Calculated properties

Cs₂KCuSiTe₄ (P2₁2₁2₁) by r²SCAN => bulk modulus 15 GPa
Cs2Ni2(SeO4)3 (P213) by r2SCAN+U => largest atomic moment 1.74 μB, magnetisation 0.00 T, lead of parallel spins over the best other order -5 meV per magnetic atom
Zn₂SiSe₄ (I4̄) by DD-r2SCANH with spin-orbit coupling => calculated band gap 3.07 eV
MgCd₄Ge₂Te₄Se₃ (P3m1) by r2SCAN+rVV10 => calculated least direct gap 1.19 eV
ordered Sr₀.₅Ca₀.₅O₂ (C2/m) by the Bethe-Salpeter equation for an X-ray absorption spectrum (on r2SCAN's bands) => cross-section at the first peak of the O K edge by the Bethe-Salpeter equation 5.25 Mb
Y₂Zr₂O₇ (Ama2) by DD-r2SCANH with spin-orbit coupling => calculated band gap 6.11 eV
CuPtO₃ (C2/m) by r2SCAN+U => largest atomic moment 0.69 μB, magnetisation 0.00 T, lead of parallel spins over the best other order -7 meV per magnetic atom
LiMoO₂ (R3̄m), temperature: 300, grain: 20 by r2SCAN+U (remark: without scattering by spins) => lattice thermal conductivity in its best direction at 300 K by the Boltzmann equation in r2SCAN+U 7.98 W/(m K), mean lattice thermal conductivity with one isotope of each element at 300 K by the Boltzmann equation in r2SCAN+U 6.88 W/(m K), lattice thermal conductivity along a at 300 K by the Boltzmann equation in r2SCAN+U 7.98 W/(m K), lattice thermal conductivity along b at 300 K by the Boltzmann equation in r2SCAN+U 7.98 W/(m K), lattice thermal conductivity along c at 300 K by the Boltzmann equation in r2SCAN+U 4.32 W/(m K)
Al₂HfO₅ (P2₁/c) by r²SCAN => density 5.79 g/cm³, cohesive energy 6.88 eV/atom
PbSn₃O₈ (022̄1) surface (R3̄) by r2SCAN+rVV10 => surface energy 1.38 J/m²
YGeAsO6 (P312) by r2SCAN, Reuss's bound at 300 K => Reuss bulk modulus at 300 K by r2SCAN 172.0 GPa
K₂Ag₂ThSe₄ (C2/m) by HSE => calculated least direct gap 1.87 eV
NiRh₂O₄ (Imma) by r2SCAN+U => formation energy -1.01 eV per atom
Os₂TiAl (2 2 1) surface (Fm3̄m) by r²SCAN => surface energy 3.09 J/m²
Cu₂Ti₂GeO₈ (C2/m) by HSE06, on the structure from r2SCAN+U, of the electrons alone, at long wavelengths => refractive index 2.143, birefringence 0.300
Y₈Pt₈O₂₇ (C2) by r²SCAN => magnetic moment 0.00 μB per atom
KSi₂As₃ (C2/c), temperature: 300, mass of: K, mass: 133.0 by Boltzmann equation in r2SCAN, with K's mass set to 133 => share of the lattice thermal conductivity that is tunnelling between modes at 300 K by the Boltzmann equation in r2SCAN, with one element's mass changed 22.12 %, share of the heat-carrying phonons' scattering that is by four-phonon collisions at 300 K by the Boltzmann equation in r2SCAN, with one element's mass changed 16.2 %, free path beyond which half of the heat is carried at 300 K by the Boltzmann equation in r2SCAN, with one element's mass changed 6.2 nm, lattice thermal conductivity along a at 300 K by the Boltzmann equation in r2SCAN, with one element's mass changed 1.60 W/(m K), lattice thermal conductivity along b at 300 K by the Boltzmann equation in r2SCAN, with one element's mass changed 1.60 W/(m K), lattice thermal conductivity along c at 300 K by the Boltzmann equation in r2SCAN, with one element's mass changed 0.38 W/(m K)
ordered Cd₀.₅Zn₀.₅O (P3m1) by strained cells' levels (r2SCAN, without spin-orbit coupling) => holes' deformation potential 1.7 eV
DyMgNi₄ (F4̄3m) by r²SCAN => bulk modulus 137 GPa
Pt₅AlI₂ (0 0 1) surface (I4/mmm) by r2SCAN+D4 => surface energy 0.20 J/m²
CoMnSe₂ (I4̄2d) by HSEsol => magnetic moment 0.50 μB per atom
AlCrO₃ (R3c) by r2SCAN+U => volume 9.1 Å³ per atom
AuGe₂ (Pbca) by optB86b-vdW => formation energy 0.04 eV per atom
Cs₂ZnPb (P6₃/mmc) by HSE => density 3.77 g/cm³, energy above competing phases 87 meV/atom
GeAsSe (Pnna) by HSE06+D3 => calculated band gap 1.98 eV
VO₂F (Cc) by DD-RSH-CAM => calculated excess of the least direct gap over the band gap by DD-RSH-CAM 0.01 eV
PtSiS (P2₁3) by G₀W₀@r2SCAN, with spin-orbit coupling where it matters, at 300 K => density-of-states mass of the electrons by G0W0 6.74 mₑ
Zr₂S₃ (R3̄m) by r2SCAN+rVV10 => formation energy -1.76 eV per atom
WNiB (Pnma) by r²SCAN => volume 10.2 Å³ per atom
Ag₃InGa₂Se₆ (I4̄) by r2SCAN+rVV10 => bulk modulus 57 GPa
CuPt₃O₄ (1 1 1) surface (Pmna) by r2SCAN+rVV10 (remark: may be polar) => surface energy 1.66 J/m²
Sc₃Al₈Ge (Pmmm), ISPIN = 1 by r²SCAN => shear modulus 60.8 GPa, Young's modulus 149 GPa